DFT results

Within optB86b-vdW, TlAgTe (Cmcm, orthorhombic) (remark: doubtful) is found to have a calculated min. direct gap of 0.610 eV.
Within HSE06, InLi$_2$RbBr$_5$Cl (P1, triclinic) (under 2 GPa) is found to have a calculated min. direct gap of 4.301 eV.
Within HSE06, wolframite-type WZnO$_4$ (+1% strain applied along the [010] axis) is found to have a calculated min. direct gap of 4.549 eV, an energy relative to the unstrained structure of 0.414 meV atom⁻¹ and a σ (uniaxial, tension positive) of 1.204 GPa.
Experimentally, Cu2CdSnSe4 (I-42m) has a band gap of 0.9 eV (stannite, 298 K). Within HSE06, stannite Cu2CdSnSe4 (I-42m) is found to have a calculated min. direct gap of 0.620 eV.